Calculated properties

LDA gives CoPtBr6 in C2/m (spins alternating (010) planes) (remark: doubtful: it includes the strain energy of another functional's geometry) an energy relative to the ferromagnetic start of 0.54 meV per Co atom. r2SCAN gives tetragonal PbCoS$_{2}$ in #129 (no spin) (remark: doubtful: it includes the strain energy of another functional's geometry) an energy relative to the ferromagnetic start of 45.21 meV per Co atom. LDA (VWN) predicts that Co4Au5 in I4/mmm (no spin) (remark: doubtful: it includes the strain energy of another functional's geometry) has an energy relative to the ferromagnetic start of 305.0 meV per Co atom. HSEsol gives cubic TaCo$_{4}$Au in #216 (spins alternating (001) planes) (remark: doubtful: it includes the strain energy of another functional's geometry) an energy relative to the ferromagnetic start of 294.9 meV per Co atom. MS-PBEl gives rhombohedral CoAl$_{6}$ in #166 (spins alternating (11-20) planes) (remark: doubtful: it includes the strain energy of another functional's geometry) an energy relative to the ferromagnetic start of -4.67 meV per Co atom. r2SCAN predicts that rhombohedral CoGaB$_{2}$O$_{6}$ in #148 (spins alternating (0001) planes) (remark: doubtful: it includes the strain energy of another functional's geometry) has an energy relative to the ferromagnetic start of 363.8 meV per Co atom. AM05 predicts that Co6BGa2 in P-62m (no spin) (remark: doubtful: it includes the strain energy of another functional's geometry) has an energy relative to the ferromagnetic start of 57.53 meV per Co atom. r2SCAN gives cubic ordered Ta$_{0.75}$Nb$_{0.25}$Co$_{2}$Ga in #221 (spins alternating (001) planes) (remark: doubtful: it includes the strain energy of another functional's geometry) an energy relative to the ferromagnetic start of 223.9 meV per Co atom. GAM predicts that orthorhombic Co$_{5}$Pd$_{2}$ in #71 (no spin) (remark: doubtful: it includes the strain energy of another functional's geometry) has an energy relative to the ferromagnetic start of 609.3 meV per Co atom. optB86b-vdW gives monoclinic Co$_{8}$BC$_{3}$ in #12 (no spin) (remark: doubtful: it includes the strain energy of another functional's geometry) an energy relative to the ferromagnetic start of 0.09 meV per Co atom. mBEEF gives orthorhombic ScZr$_{5}$Co$_{6}$ in #71 (no spin) (remark: doubtful: it includes the strain energy of another functional's geometry) an energy relative to the ferromagnetic start of 388.7 meV per Co atom. PBEsol gives rhombohedral Co$_{3}$Pd$_{2}$ in #166 (no spin) (remark: doubtful) an energy relative to the ferromagnetic start of 325.6 meV per Co atom. LDA gives Co5Pd3 in R3m (no spin) (remark: doubtful: it includes the strain energy of another functional's geometry) an energy relative to the ferromagnetic start of 187.3 meV per Co atom. r2SCAN predicts that D019 WCo3 in P63/mmc (no spin) (remark: doubtful: it includes the strain energy of another functional's geometry) has an energy relative to the ferromagnetic start of 35.42 meV per Co atom. HSE06 gives Y2CoWO6 in R-3 (spin-restricted) (remark: doubtful: it includes the strain energy of another functional's geometry) an energy relative to the ferromagnetic start of 1969 meV per Co atom. r2SCAN gives CoPt7 in Fm-3m (spins alternating (001) planes) (remark: doubtful) an energy relative to the ferromagnetic start of 170.5 meV per Co atom. r2SCAN predicts that Sc3HfCo4 in Pmmm (spins alternating (010) planes) (remark: doubtful: it includes the strain energy of another functional's geometry) has an energy relative to the ferromagnetic start of 118.6 meV per Co atom. r2SCAN predicts that monoclinic ordered Rb$_{0.5}$K$_{0.5}$Co$_{2}$Te$_{2}$ in #12 (spins alternating (110) planes) (remark: doubtful: it includes the strain energy of another functional's geometry) has an energy relative to the ferromagnetic start of 51.38 meV per Co atom. HSE06 predicts that tetragonal Co$_{4}$Ga in #87 (spins alternating (001) planes) (remark: doubtful: it includes the strain energy of another functional's geometry) has an energy relative to the ferromagnetic start of 353.1 meV per Co atom. BEEF-vdW predicts that orthorhombic Co$_{5}$Al in #38 (no spin) (remark: doubtful: it includes the strain energy of another functional's geometry) has an energy relative to the ferromagnetic start of 189.2 meV per Co atom. HSE06 predicts that La3CoAlS7 in P63 (no spin) (remark: doubtful: it includes the strain energy of another functional's geometry) has an energy relative to the ferromagnetic start of 1596 meV per Co atom. r2SCAN gives tetragonal ScHfCoZn in #99 (spins alternating (100) planes) (remark: doubtful: it includes the strain energy of another functional's geometry) an energy relative to the ferromagnetic start of 69.51 meV per Co atom. HSE06 gives tetragonal Co$_{6}$SnTeSe in #107 (no spin) (remark: doubtful: it includes the strain energy of another functional's geometry) an energy relative to the ferromagnetic start of 549.2 meV per Co atom. HSEsol gives monoclinic Sr$_{2}$CaCoS$_{6}$ in #14 (no spin) (remark: doubtful: it includes the strain energy of another functional's geometry) an energy relative to the ferromagnetic start of -152.1 meV per Co atom.